Calculated properties

HfNbNO3 (P21), -1.5% biaxial strain in the (001) plane; SevenNet-l3i5 (machine-learned potential); E<sub>strain</sub>: 6.079 meV/atom; average of the two in-plane principal stresses (tension taken as positive): -5.737 GPa
Hf<sub>3</sub>SiO<sub>8</sub> (C2/m, No. 12), (010)-plane biaxial strain: +1%; MACE-MPA-0 (machine-learned potential); E<sub>strain</sub>: 2.334 meV/atom; average of the two in-plane principal stresses (tension taken as positive): 3.235 GPa